Calculated properties

compound & symmetry & method & calculated band gap [eV] \\
\hline
LiSr2MnH6 & P-3m1 & HSE & 3.16 \\
Ba1 Br1 H1 S1 & R3m & r2SCAN+rVV10 & 4.37 \\
Cl1 Cs1 F1 & I4/mmm & DD-r2SCANH with spin-orbit coupling & 6.88 \\
I1 K1 O6 Sr2 & R$\bar{3}$ & HSE & 4.85 \\